PET-OMat-S (machine-learned potential) predicts that Cr4VN3 (space group P63/mmc, hexagonal) has a softest optical mode frequency at q = 0 (negative if unstable) of -105.2 cm-1.

rVV10 gives carbon disulphide (space group Cmce, orthorhombic) (at 3 GPa) a harmonic mean of the directional hole effective masses of 0.755 m_e.